Relaxed structures from a DFT study of TaCl5 adsorbed on Si-terminated TaSi2(10-12) precovered with 7.9 Cl per nm²

They can include metastable forms and reference structures, such as a clean host or a free molecule. Learned potentials proposed many of the starting structures, and made any amorphous part.

A slab (Cl17Si60Ta28), relaxed in rev-vdW-DF2 with the first 45 atoms held:
105
Lattice="14.3049 0 0 -4.6427 10.6756 0 0 0 27.5" pbc="T T F"
Si 10.787 1.638 6
Si 6.519 2.264 6.038
Si -0.298 5.197 6
Si 9.74 5.822 6.038
Si 2.923 8.755 6
Si -1.344 9.381 6.038
Si 13.721 0.529 6.488
Si 2.636 4.087 6.488
Si 5.857 7.646 6.488
Ta 8.317 0.564 6.88
Si 4.068 1.101 6.86
Ta 11.538 4.123 6.88
Si 7.289 4.66 6.86
Ta 0.454 7.681 6.88
Si 10.509 8.218 6.86
Ta 0.257 3.004 7.31
Ta 3.478 6.563 7.31
Ta 6.698 10.121 7.31
Ta 1.67 0.107 7.74
Ta 4.891 3.665 7.74
Ta 8.112 7.224 7.74
Si 9.069 3.049 7.759
Si -2.015 6.607 7.759
Si 1.205 10.166 7.759
Si 12.182 1.921 8.132
Si 1.098 5.48 8.132
Si 4.319 9.038 8.132
Si 6.761 2.045 8.581
Si 2.493 2.671 8.62
Si 9.981 5.604 8.581
Si 5.714 6.229 8.62
Si -1.103 9.162 8.581
Si 8.935 9.788 8.62
Si 9.695 0.936 9.069
Si -1.389 4.494 9.069
Si 1.831 8.053 9.069
Si 0.042 1.508 9.442
Si 3.263 5.067 9.442
Si 6.483 8.625 9.442
Ta 4.291 0.971 9.461
Ta 7.512 4.53 9.461
Ta 10.733 8.088 9.461
Ta 10.536 3.411 9.891
Ta -0.548 6.97 9.891
Ta 2.672 10.528 9.891
Ta 11.936 0.516 10.29
Si 5.039 3.437 10.313
Ta 0.869 4.056 10.341
Si 8.307 7.022 10.333
Ta 4.084 7.638 10.273
Si -2.819 10.573 10.305
Si 8.125 2.329 10.682
Si 11.367 5.863 10.694
Si 0.322 9.437 10.692
Si 1.709 6.651 11.134
Si 9.132 9.562 11.136
Si 12.78 3.096 11.228
Si 5.899 6.005 11.191
Si 4.956 10.236 11.163
Si 2.662 2.44 11.293
Si 8.852 4.906 11.732
Si -2.152 8.475 11.672
Si 5.634 1.353 11.75
Ta 3.536 4.989 11.945
Ta 0.242 1.324 12.016
Ta 6.721 8.566 12.041
Si 10.229 1.894 12.091
Si -0.759 5.401 12.086
Si 2.546 9.002 12.147
Ta 3.282 0.191 12.417
Ta 6.527 3.794 12.38
Ta 9.759 7.348 12.505
Ta 7.884 0.822 12.77
Ta 0.137 7.918 12.802
Ta 11.063 4.485 12.873
Si 4.37 7.442 12.854
Si 1.268 4.497 12.981
Si 7.328 6.333 13.103
Si 12.249 1.805 13.202
Si -3.696 9.773 13.216
Si 4.19 2.794 13.273
Si -2.159 6.76 13.437
Si 0.931 10.251 13.503
Si 8.798 3.072 13.683
Si 4.967 9.772 13.732
Si 8.193 10.108 13.673
Si 2.244 6.644 13.828
Cl 0.861 2.667 14.165
Cl 6.43 5.165 14.703
Cl 9.724 6.005 14.745
Cl 12.105 3.299 14.902
Cl -2.294 10.461 14.853
Cl 6.696 0.485 15.102
Cl -0.999 7.416 15.131
Cl 4.044 2.771 15.372
Cl 8.879 2.999 15.788
Cl 5.047 9.286 15.781
Cl 8.375 10.208 15.78
Cl 2.604 6.316 15.869
Cl 0.354 3.927 17.476
Cl 11.674 5.071 17.999
Cl 11.335 1.83 18.193
Ta -1.364 3.3 18.848
Cl -0.056 1.535 19.613
Cl -1.496 4.168 20.944

A slab (Cl17Si60Ta28), relaxed in rev-vdW-DF2 with the first 45 atoms held:
105
Lattice="14.3049 0 0 -4.6427 10.6756 0 0 0 27.5" pbc="T T F"
Si 10.787 1.638 6
Si 6.519 2.264 6.038
Si -0.298 5.197 6
Si 9.74 5.822 6.038
Si 2.923 8.755 6
Si -1.344 9.381 6.038
Si 13.721 0.529 6.488
Si 2.636 4.087 6.488
Si 5.857 7.646 6.488
Ta 8.317 0.564 6.88
Si 4.068 1.101 6.86
Ta 11.538 4.123 6.88
Si 7.289 4.66 6.86
Ta 0.454 7.681 6.88
Si 10.509 8.218 6.86
Ta 0.257 3.004 7.31
Ta 3.478 6.563 7.31
Ta 6.698 10.121 7.31
Ta 1.67 0.107 7.74
Ta 4.891 3.665 7.74
Ta 8.112 7.224 7.74
Si 9.069 3.049 7.759
Si -2.015 6.607 7.759
Si 1.205 10.166 7.759
Si 12.182 1.921 8.132
Si 1.098 5.48 8.132
Si 4.319 9.038 8.132
Si 6.761 2.045 8.581
Si 2.493 2.671 8.62
Si 9.981 5.604 8.581
Si 5.714 6.229 8.62
Si -1.103 9.162 8.581
Si 8.935 9.788 8.62
Si 9.695 0.936 9.069
Si -1.389 4.494 9.069
Si 1.831 8.053 9.069
Si 0.042 1.508 9.442
Si 3.263 5.067 9.442
Si 6.483 8.625 9.442
Ta 4.291 0.971 9.461
Ta 7.512 4.53 9.461
Ta 10.733 8.088 9.461
Ta 10.536 3.411 9.891
Ta -0.548 6.97 9.891
Ta 2.672 10.528 9.891
Ta 11.938 0.493 10.248
Ta 0.882 4.087 10.272
Ta 4.11 7.605 10.303
Si 5.059 3.466 10.377
Si 8.288 6.998 10.357
Si -2.791 10.572 10.359
Si 8.188 2.329 10.724
Si 11.385 5.882 10.683
Si 0.295 9.429 10.661
Si 4.906 10.253 11.149
Si 2.668 2.405 11.195
Si 1.71 6.658 11.169
Si 9.132 9.527 11.219
Si 12.763 3.075 11.28
Si 5.914 5.956 11.3
Si 5.716 1.318 11.59
Si 8.874 4.864 11.69
Si -2.189 8.478 11.803
Ta 6.737 8.569 11.941
Ta 3.449 4.974 11.959
Ta 0.206 1.395 12.075
Si -0.738 5.406 12.079
Si 2.491 9.012 12.073
Si 10.426 1.917 12.157
Ta 3.365 0.239 12.545
Ta 9.778 7.277 12.546
Ta 6.583 3.68 12.615
Si 1.091 3.738 12.827
Ta 11.154 4.545 12.82
Ta 0.134 7.999 12.766
Si 12.123 0.336 12.872
Ta 7.897 0.895 12.91
Si 4.469 7.913 12.856
Si -3.699 9.943 13.123
Si 4.033 2.854 13.168
Si 7.358 6.417 13.292
Si 1.047 10.239 13.523
Si -2.032 6.814 13.649
Si 9.072 3.085 13.74
Si 5.299 10.054 13.741
Si 1.173 5.798 13.777
Cl 3.978 6.292 14.193
Si -0.494 1.903 14.556
Cl 9.771 5.703 14.606
Cl 9.744 8.836 14.731
Cl 12.559 3.735 14.833
Ta 5.328 1.583 15.031
Cl 3.182 0.151 15.101
Cl 6.466 3.783 15.136
Cl 0.953 8.658 15.139
Cl 3.464 3.25 15.312
Cl 6.973 6.77 15.34
Cl 7.565 0.762 15.425
Cl 12.438 0.652 15.627
Cl -1.942 7.095 15.726
Cl 9.601 2.927 15.782
Cl 5.304 9.484 15.767
Cl 1.237 5.585 15.852
Cl 0.708 2.205 16.225
Cl 5.186 1.413 17.364

A slab (Cl17Si60Ta28), relaxed in rev-vdW-DF2 with the first 45 atoms held:
105
Lattice="14.3049 0 0 -4.6427 10.6756 0 0 0 27.5" pbc="T T F"
Si 10.787 1.638 6
Si 6.519 2.264 6.038
Si -0.298 5.197 6
Si 9.74 5.822 6.038
Si 2.923 8.755 6
Si -1.344 9.381 6.038
Si 13.721 0.529 6.488
Si 2.636 4.087 6.488
Si 5.857 7.646 6.488
Ta 8.317 0.564 6.88
Si 4.068 1.101 6.86
Ta 11.538 4.123 6.88
Si 7.289 4.66 6.86
Ta 0.454 7.681 6.88
Si 10.509 8.218 6.86
Ta 0.257 3.004 7.31
Ta 3.478 6.563 7.31
Ta 6.698 10.121 7.31
Ta 1.67 0.107 7.74
Ta 4.891 3.665 7.74
Ta 8.112 7.224 7.74
Si 9.069 3.049 7.759
Si -2.015 6.607 7.759
Si 1.205 10.166 7.759
Si 12.182 1.921 8.132
Si 1.098 5.48 8.132
Si 4.319 9.038 8.132
Si 6.761 2.045 8.581
Si 2.493 2.671 8.62
Si 9.981 5.604 8.581
Si 5.714 6.229 8.62
Si -1.103 9.162 8.581
Si 8.935 9.788 8.62
Si 9.695 0.936 9.069
Si -1.389 4.494 9.069
Si 1.831 8.053 9.069
Si 0.042 1.508 9.442
Si 3.263 5.067 9.442
Si 6.483 8.625 9.442
Ta 4.291 0.971 9.461
Ta 7.512 4.53 9.461
Ta 10.733 8.088 9.461
Ta 10.536 3.411 9.891
Ta -0.548 6.97 9.891
Ta 2.672 10.528 9.891
Ta 11.937 0.517 10.292
Si 5.04 3.437 10.312
Ta 0.869 4.055 10.341
Si 8.306 7.022 10.333
Ta 4.084 7.637 10.273
Si -2.82 10.574 10.305
Si 8.127 2.33 10.68
Si 11.367 5.862 10.693
Si 0.322 9.437 10.692
Si 1.709 6.652 11.135
Si 9.131 9.561 11.137
Si 12.78 3.095 11.229
Si 5.899 6.004 11.191
Si 4.957 10.235 11.161
Si 2.661 2.438 11.293
Si 5.634 1.352 11.748
Si 8.853 4.905 11.733
Si -2.154 8.477 11.671
Ta 3.536 4.989 11.944
Ta 0.241 1.325 12.018
Ta 6.719 8.565 12.041
Si 10.234 1.892 12.092
Si -0.757 5.401 12.085
Si 2.545 9.003 12.147
Ta 3.28 0.191 12.418
Ta 6.529 3.792 12.38
Ta 9.757 7.348 12.502
Ta 7.885 0.824 12.764
Ta 0.136 7.92 12.801
Ta 11.064 4.485 12.876
Si 4.366 7.439 12.855
Si 1.269 4.49 12.977
Si 7.327 6.332 13.103
Si 12.252 1.823 13.215
Si -3.703 9.773 13.217
Si 4.191 2.792 13.265
Si -2.162 6.761 13.428
Si 0.93 10.252 13.505
Si 8.802 3.071 13.682
Si 4.961 9.766 13.73
Si 8.18 10.118 13.671
Si 2.236 6.637 13.832
Cl 0.863 2.675 14.175
Cl 6.431 5.158 14.706
Cl 9.724 6.004 14.746
Cl 12.111 3.32 14.924
Cl -2.304 10.46 14.851
Cl 6.717 0.5 15.085
Cl -1.008 7.418 15.124
Cl 4.038 2.759 15.363
Cl 8.888 2.979 15.787
Cl 5.014 9.268 15.775
Cl 8.35 10.201 15.777
Cl 2.568 6.285 15.873
Cl 0.046 9.687 17.58
Cl 6.16 2.743 18.243
Cl 2.887 10.544 18.84
Ta 5.37 0.724 18.946
Cl 3.2 1.564 18.865
Cl 5.254 0.401 21.185

A slab (Cl17Si60Ta28), relaxed in rev-vdW-DF2 with the first 45 atoms held:
105
Lattice="14.3049 0 0 -4.6427 10.6756 0 0 0 27.5" pbc="T T F"
Si 10.787 1.638 6
Si 6.519 2.264 6.038
Si -0.298 5.197 6
Si 9.74 5.822 6.038
Si 2.923 8.755 6
Si -1.344 9.381 6.038
Si 13.721 0.529 6.488
Si 2.636 4.087 6.488
Si 5.857 7.646 6.488
Ta 8.317 0.564 6.88
Si 4.068 1.101 6.86
Ta 11.538 4.123 6.88
Si 7.289 4.66 6.86
Ta 0.454 7.681 6.88
Si 10.509 8.218 6.86
Ta 0.257 3.004 7.31
Ta 3.478 6.563 7.31
Ta 6.698 10.121 7.31
Ta 1.67 0.107 7.74
Ta 4.891 3.665 7.74
Ta 8.112 7.224 7.74
Si 9.069 3.049 7.759
Si -2.015 6.607 7.759
Si 1.205 10.166 7.759
Si 12.182 1.921 8.132
Si 1.098 5.48 8.132
Si 4.319 9.038 8.132
Si 6.761 2.045 8.581
Si 2.493 2.671 8.62
Si 9.981 5.604 8.581
Si 5.714 6.229 8.62
Si -1.103 9.162 8.581
Si 8.935 9.788 8.62
Si 9.695 0.936 9.069
Si -1.389 4.494 9.069
Si 1.831 8.053 9.069
Si 0.042 1.508 9.442
Si 3.263 5.067 9.442
Si 6.483 8.625 9.442
Ta 4.291 0.971 9.461
Ta 7.512 4.53 9.461
Ta 10.733 8.088 9.461
Ta 10.536 3.411 9.891
Ta -0.548 6.97 9.891
Ta 2.672 10.528 9.891
Ta 11.935 0.49 10.245
Ta 0.886 4.087 10.284
Si 8.274 6.995 10.346
Ta 4.103 7.606 10.308
Si 5.055 3.461 10.374
Si -2.797 10.607 10.354
Si 8.185 2.33 10.721
Si 11.391 5.861 10.658
Si 0.282 9.412 10.7
Si 4.904 10.243 11.135
Si 2.696 2.409 11.173
Si 1.69 6.67 11.213
Si 9.138 9.549 11.213
Si 12.769 3.057 11.269
Si 5.909 5.957 11.301
Si 5.705 1.316 11.598
Si 8.867 4.874 11.72
Si -2.163 8.538 11.726
Ta 6.734 8.572 11.937
Ta 3.442 4.974 11.969
Si -0.699 5.351 12.045
Si 2.463 9.028 12.032
Ta 0.213 1.395 12.076
Si 10.426 1.91 12.147
Ta 9.741 7.32 12.509
Ta 3.353 0.256 12.564
Ta 6.567 3.685 12.603
Si 1.148 3.688 12.846
Ta 11.153 4.498 12.795
Si 12.126 0.335 12.867
Ta 7.895 0.889 12.888
Si 4.453 7.924 12.853
Ta 0.136 7.975 12.915
Si -3.692 9.943 13.135
Si 4.014 2.853 13.187
Si 7.358 6.428 13.282
Si -2.172 6.773 13.314
Si 1.036 10.295 13.543
Si 9.072 3.065 13.733
Si 5.317 10.066 13.732
Si 1.139 5.717 13.821
Cl 3.995 6.292 14.192
Si -0.503 1.914 14.553
Cl 9.94 5.797 14.641
Cl 12.577 3.77 14.832
Cl 9.725 8.872 14.752
Ta 5.355 1.619 15.056
Cl 6.485 3.819 15.118
Cl -1.463 7.562 15.128
Cl 1.446 8.619 15.063
Cl 3.246 0.17 15.167
Cl 7.032 6.764 15.34
Cl 7.595 0.792 15.407
Cl 3.484 3.274 15.353
Cl 12.398 0.702 15.63
Cl 9.585 3.002 15.783
Cl 5.309 9.472 15.752
Cl 1.234 5.547 15.903
Cl 0.719 2.172 16.212
Cl 5.262 1.47 17.395

A slab (Cl17Si60Ta28), relaxed in rev-vdW-DF2 with the first 45 atoms held:
105
Lattice="14.3049 0 0 -4.6427 10.6756 0 0 0 27.5" pbc="T T F"
Si 10.787 1.638 6
Si 6.519 2.264 6.038
Si -0.298 5.197 6
Si 9.74 5.822 6.038
Si 2.923 8.755 6
Si -1.344 9.381 6.038
Si 13.721 0.529 6.488
Si 2.636 4.087 6.488
Si 5.857 7.646 6.488
Ta 8.317 0.564 6.88
Si 4.068 1.101 6.86
Ta 11.538 4.123 6.88
Si 7.289 4.66 6.86
Ta 0.454 7.681 6.88
Si 10.509 8.218 6.86
Ta 0.257 3.004 7.31
Ta 3.478 6.563 7.31
Ta 6.698 10.121 7.31
Ta 1.67 0.107 7.74
Ta 4.891 3.665 7.74
Ta 8.112 7.224 7.74
Si 9.069 3.049 7.759
Si -2.015 6.607 7.759
Si 1.205 10.166 7.759
Si 12.182 1.921 8.132
Si 1.098 5.48 8.132
Si 4.319 9.038 8.132
Si 6.761 2.045 8.581
Si 2.493 2.671 8.62
Si 9.981 5.604 8.581
Si 5.714 6.229 8.62
Si -1.103 9.162 8.581
Si 8.935 9.788 8.62
Si 9.695 0.936 9.069
Si -1.389 4.494 9.069
Si 1.831 8.053 9.069
Si 0.042 1.508 9.442
Si 3.263 5.067 9.442
Si 6.483 8.625 9.442
Ta 4.291 0.971 9.461
Ta 7.512 4.53 9.461
Ta 10.733 8.088 9.461
Ta 10.536 3.411 9.891
Ta -0.548 6.97 9.891
Ta 2.672 10.528 9.891
Si 5.064 3.449 10.309
Ta 0.863 4.087 10.31
Ta 4.08 7.622 10.322
Ta 11.967 0.524 10.395
Si 8.311 7.016 10.381
Si -2.832 10.563 10.375
Si 8.123 2.296 10.702
Si 11.41 5.853 10.704
Si 0.301 9.43 10.72
Si 12.786 3.129 11.114
Si 6.02 6.023 11.101
Si 1.692 6.643 11.113
Si 4.946 10.167 11.139
Si 9.212 9.585 11.217
Si 2.712 2.463 11.251
Si -2.159 8.448 11.547
Si 8.867 4.899 11.647
Si 5.601 1.342 11.819
Ta 0.259 1.485 11.981
Ta 3.567 5.015 11.975
Ta 6.727 8.439 12.047
Si 2.489 8.996 12.023
Si 10.221 1.929 12.074
Si -0.715 5.467 12.073
Ta 6.489 3.746 12.431
Ta 9.864 7.345 12.521
Ta 3.242 0.178 12.614
Ta 11.144 4.449 12.812
Ta 7.968 0.782 12.865
Si 1.142 4.005 12.921
Ta 0.085 7.987 12.928
Si 4.27 7.497 13.002
Si 12.261 1.589 13.181
Si 4.073 2.856 13.375
Si 6.002 5.958 13.607
Si 1.982 6.264 13.579
Si 5.262 9.903 13.65
Si 0.967 10.367 13.642
Si 8.832 3.184 13.663
Si -1.994 6.529 13.841
Si -2.664 8.786 13.939
Cl 1.181 0.668 14.033
Cl 8.217 8.55 14.018
Si -0.878 3.47 14.087
Cl 9.551 5.859 14.5
Cl 5.802 3.079 14.849
Ta 2.623 8.845 14.909
Cl 4.157 0.421 15.113
Cl 11.778 0.702 15.068
Cl 2.747 3.161 15.081
Cl 7.644 0.612 15.351
Cl 0.281 8.107 15.405
Cl 2.681 6.304 15.646
Cl 9.304 3.131 15.723
Cl 6.31 6.141 15.664
Cl 5.061 9.104 15.708
Cl -1.804 5.861 15.834
Cl -0.346 2.951 16.037
Cl -2.982 9.018 16.028
Cl 2.451 8.987 17.32

A slab (Cl12Si60Ta27), relaxed in rev-vdW-DF2 with the first 45 atoms held:
99
Lattice="14.3049 0 0 -4.6427 10.6756 0 0 0 27.5" pbc="T T F"
Si 10.787 1.638 6
Si 6.519 2.264 6.038
Si -0.298 5.197 6
Si 9.74 5.822 6.038
Si 2.923 8.755 6
Si -1.344 9.381 6.038
Si 13.721 0.529 6.488
Si 2.636 4.087 6.488
Si 5.857 7.646 6.488
Ta 8.317 0.564 6.88
Si 4.068 1.101 6.86
Ta 11.538 4.123 6.88
Si 7.289 4.66 6.86
Ta 0.454 7.681 6.88
Si 10.509 8.218 6.86
Ta 0.257 3.004 7.31
Ta 3.478 6.563 7.31
Ta 6.698 10.121 7.31
Ta 1.67 0.107 7.74
Ta 4.891 3.665 7.74
Ta 8.112 7.224 7.74
Si 9.069 3.049 7.759
Si -2.015 6.607 7.759
Si 1.205 10.166 7.759
Si 12.182 1.921 8.132
Si 1.098 5.48 8.132
Si 4.319 9.038 8.132
Si 6.761 2.045 8.581
Si 2.493 2.671 8.62
Si 9.981 5.604 8.581
Si 5.714 6.229 8.62
Si -1.103 9.162 8.581
Si 8.935 9.788 8.62
Si 9.695 0.936 9.069
Si -1.389 4.494 9.069
Si 1.831 8.053 9.069
Si 0.042 1.508 9.442
Si 3.263 5.067 9.442
Si 6.483 8.625 9.442
Ta 4.291 0.971 9.461
Ta 7.512 4.53 9.461
Ta 10.733 8.088 9.461
Ta 10.536 3.411 9.891
Ta -0.548 6.97 9.891
Ta 2.672 10.528 9.891
Ta 11.937 0.517 10.292
Si 5.04 3.437 10.312
Ta 0.868 4.055 10.34
Si 8.307 7.022 10.333
Ta 4.084 7.638 10.272
Si -2.82 10.574 10.305
Si 8.126 2.329 10.682
Si 11.367 5.862 10.694
Si 0.322 9.437 10.691
Si 1.71 6.651 11.133
Si 9.131 9.562 11.136
Si 12.779 3.095 11.229
Si 5.899 6.005 11.19
Si 4.956 10.237 11.163
Si 2.661 2.439 11.293
Si 5.634 1.353 11.75
Si 8.854 4.905 11.733
Si -2.154 8.477 11.67
Ta 3.536 4.988 11.944
Ta 0.241 1.326 12.018
Ta 6.719 8.566 12.039
Si 10.233 1.893 12.094
Si -0.757 5.402 12.086
Si 2.546 9.002 12.146
Ta 3.281 0.191 12.416
Ta 6.529 3.794 12.379
Ta 9.758 7.349 12.503
Ta 7.884 0.822 12.77
Ta 0.135 7.92 12.798
Ta 11.064 4.486 12.876
Si 4.367 7.438 12.854
Si 1.27 4.489 12.975
Si 7.328 6.333 13.101
Si 12.252 1.824 13.214
Si -3.702 9.774 13.215
Si 4.193 2.793 13.27
Si -2.16 6.764 13.431
Si 0.931 10.25 13.502
Si 8.8 3.071 13.684
Si 4.961 9.765 13.731
Si 8.181 10.117 13.669
Si 2.236 6.637 13.826
Cl 0.865 2.678 14.177
Cl 6.433 5.165 14.702
Cl 9.724 6.004 14.745
Cl -2.298 10.463 14.848
Cl 12.108 3.315 14.926
Cl 6.697 0.481 15.101
Cl -1.002 7.428 15.125
Cl 4.058 2.766 15.368
Cl 8.88 2.989 15.788
Cl 5.028 9.26 15.774
Cl 8.35 10.202 15.775
Cl 2.573 6.286 15.866
